HSE06-D3(BJ)//r²SCAN+rVV10 gives the reaction MoO2Cl2 → MoO2Cl* + Cl* at a full inhibitor layer of butylphosphonic acid (bound by BuPO3H2 + OH* → PC4H10O3* + H2O; 3.3 per nm²), less one molecule per cell, on a-HfO2 (6.7 OH/nm²) (supercell area of 1.19 nm²) (remark: not checked against measurements; one patch of a glass that a learned potential made) a transition-state energy (relative to the separated reactants) of -0.93 eV, an activation barrier (from the adsorbed state) of 0.33 eV, a shift of the transition-state energy by the inhibitor (inhibited less uninhibited surface, each at its best site) of 0.91 eV and a reaction energy (from the separated reactants to the adsorbed products) of -1.33 eV.
ωB97M-V//r²SCAN+rVV10 gives the reaction O-[C3H9Si]* + Ta(NMe2)5 → O-Ta(NMe2)4* + [C3H9Si]NMe2 (Ta(NMe2)5 = pentakis(dimethylamido)tantalum) at a full inhibitor layer of (dimethylamino)trimethylsilane (bound by SiMe3(NMe2) + H* → SiC3H9* + C2H7N; 2.8 per nm²) on a-SiO2 (4.1 OH/nm²) (supercell area of 1.45 nm²) (remark: not checked against measurements; from a constrained structure, not a true saddle; one patch of a glass that a learned potential made; the slab has a lower form) a transition-state energy (relative to the separated reactants) of 2.65 eV and an activation barrier (from the adsorbed state) of 3.41 eV.
optB88-vdW//r²SCAN+rVV10 predicts that the reaction Mo(CO)6 → Mo(CO)5* + CO at a full inhibitor layer of 2,2,6,6-tetramethyl-3,5-heptanedione (enol) (bound by Hthd + NH2* → C11H19O2* + NH3; 1.7 per nm²), less one molecule per cell, on amorphous Si3N4 with 4.3×10¹⁴ cm⁻² NH2 and 4.3×10¹⁴ cm⁻² NH (supercell area of 1.16 nm²) (remark: not checked against measurements; its edge-sharing tetrahedra may be unusually reactive; one patch of a glass that a learned potential made; the reference layer relaxed to a lower form; the slab has a lower form) has a transition-state energy (relative to the separated reactants) of 0.36 eV, an activation barrier (from the adsorbed state) of 1.21 eV, a shift of the transition-state energy by the inhibitor (inhibited less uninhibited surface, each at its best site) of -0.07 eV, a reaction energy (from the separated reactants to the adsorbed products) of 0.06 eV and a reaction energy (from the separated reactants to the separated products) of 0.22 eV.
r²SCAN+rVV10 gives the reaction [C2H6N]* + HfI4 → I* + [C2H6N]HfI3 at a full inhibitor layer of bis(dimethylamino)dimethylsilane (bound by SiMe2(NMe2)2 → SiC4H12N* + C2H6N*; 1.3 per nm²) on clean W(110) surface (supercell area of 1.48 nm²) (remark: not checked against measurements; an unconfirmed saddle) a transition-state energy (relative to the separated reactants) of 0.11 eV and an activation barrier (from the adsorbed state) of 0.70 eV.
RPBE//r²SCAN+rVV10 gives the reaction C5HF6O2* + H2 → Hhfac + H* at a full inhibitor layer of hexafluoroacetylacetone (enol) (bound by Hhfac → C5HO2F6* + ½ H2; 2.5 per nm²) on clean Ru(0001) surface (supercell area of 1.57 nm²) (remark: r2SCAN+rVV10 missed its lab check on layers' densities and losses) a transition-state energy (relative to the separated reactants) of 0.57 eV, a reaction energy (from the separated reactants to the adsorbed products) of -0.32 eV, a reaction energy (from the separated reactants to the separated products) of -1.86 eV and a desorption energy of the gaseous product of -1.54 eV.
r²SCAN+rVV10 gives the reaction [C2H3O2]* + Zr(NMe2)4 → NMe2* + [C2H3O2]Zr(NMe2)3* (Zr(NMe2)4 = tetrakis(dimethylamido)zirconium) at a full inhibitor layer of acetic acid (bound by AcOH → C2H3O2* + ½ H2; 5.6 per nm²), less one molecule per cell, on bare TiN(100) (1.78 nm² cell) (remark: not checked against measurements; the top may be a constrained point on the way into the layer) a transition-state energy (relative to the separated reactants) of -0.61 eV.
HSE06-D3(BJ)//r²SCAN+rVV10 predicts that the reaction [C6H13S]* + Mo(CO)6 → [C6H13S]Mo(CO)5* + CO at a full inhibitor layer of hexanethiol (bound by HexSH + OH* → C6H13S* + H2O; 4.5 per nm²), less one molecule per cell, on a-Al2O3 (7.2 OH/nm²) (supercell area of 1.11 nm²) (remark: not checked against measurements; one patch of a glass that a learned potential made; the slab has a lower form) has a transition-state energy (relative to the separated reactants) of 1.88 eV, an activation barrier (from the adsorbed state) of 2.46 eV, a reaction energy (from the separated reactants to the adsorbed products) of 0.84 eV and a reaction energy (from the separated reactants to the separated products) of 0.85 eV.
rev-vdW-DF2 on r²SCAN+rVV10 geometries predicts that the reaction Si-CH3 + HCl → Si-Cl + CH4 of one molecule with one Si-CH3 bond in porous organosilicate glass (SiCOH) with two methyl groups to three Si (modelled as Si27C18O45H54) (at one 1.84 Å bond picked for a low product, with the attacked Si bonded to 3 O and 1 C, and the leaving C to 3 H and 1 Si at angles of 110°, 111° and 111° to the bond) (remark: barely checked against measurements; the glass is a bond-switching model; probably about 0.2 eV too low, to judge by coupled cluster on molecules) has a transition-state energy (relative to the free gas and the empty glass) of 1.63 eV and an activation barrier (from the molecule's lowest state beside the bond) of 2.04 eV.
rev-vdW-DF2//r²SCAN+rVV10 gives the reaction MoCl5 → MoCl4* + Cl* at a full inhibitor layer of methanethiol (bound by MeSH → CH3S* + ½ H2; 7.8 per nm²), less one molecule per cell, on clean Mo(110) surface (supercell area of 1.54 nm²) (remark: not checked against measurements; from a constrained structure, not a true saddle; the inhibitors move aside, over an unknown barrier) a transition-state energy (relative to the separated reactants) of -1.11 eV.
r²SCAN+rVV10 predicts that the reaction Si-Si + HF → Si-F + H-Si of one molecule with one Si-Si bond in amorphous hydrogenated silicon-rich nitride (SiN:H) with 13 atomic percent hydrogen (simulation cell Si52N56H16) (at one 2.44 Å bond picked for a low product, with the attacked Si bonded to 3 N and 1 Si, and the leaving Si to 3 N and 1 Si at angles of 90°, 114° and 119° to the bond) (remark: barely checked against measurements; the glass is a bond-switching model; probably about 0.2 eV too low, to judge by coupled cluster on molecules; the highest of 2 saddles; a higher saddle may lie on the way) has a transition-state energy (relative to the free gas and the empty glass) of 1.28 eV and an activation barrier (from the molecule's lowest state beside the bond) of 0.51 eV.
rev-vdW-DF2 on r²SCAN+rVV10 geometries predicts that the reaction Si-O + NH3 → Si-NH2 + H-O of one molecule with one Si-O bond in H-containing amorphous SiOCN (11 at.% H, simulated as Si40O40N18C10H14) (breaking one 1.65 Å bond picked so that both TS and product lie low in energy, where the target Si bonds to 2 O and 2 N and the outgoing O has 2 bonds to Si meeting at 134°) (remark: barely checked against measurements; the glass is a bond-switching model; probably about 0.2 eV too low, to judge by coupled cluster on molecules) has a transition-state energy (relative to the free gas and the empty glass) of 0.17 eV and an activation barrier (from the molecule's lowest state beside the bond) of 0.80 eV.
r²SCAN on r²SCAN+rVV10 geometries gives the reaction Si-O + H2O → Si-OH + H-O of one molecule with one Si-O bond in a-Hf2Si2O5N2 (mean of representative bonds, n = 3) (remark: barely checked against measurements; a learned potential made the glass; probably about 0.2 eV too low, to judge by coupled cluster on molecules; the search is unsure in glasses with a metal; at some sites the attacked bond doesn't fully break; a higher saddle may lie on the way; at some sites a higher saddle may lie on the way) a transition-state energy (relative to the free gas and the empty glass) of 1.96 eV.
r²SCAN+rVV10 gives the reaction O-H* + Si(OEt)4 → O-Si(OEt)3* + EtOH (first ligand exchange) on a-InGaZnO4 with 6.9 OH/nm² (surface supercell of 1.16 nm²) (remark: this method missed its lab check on barriers; one patch of a glass that a learned potential made) a transition-state energy (relative to the separated reactants) of -0.62 eV, a reverse barrier (from the adsorbed products) of 1.21 eV and an overall barrier (largest rise from any state to a later one, desorption included) of 0.72 eV.